First-principles data

1. Zr10CuAuSn6 [P-31m]: PBEsol DOS within ~0.4 eV of E_F 0.785 states/eV per atom
2. Mo3NbS4Se4 [P3m1], I substituting for Se (site 1 of 4), 1 in 12: LDA DOS within ~0.4 eV of E_F 0.255 states/eV per atom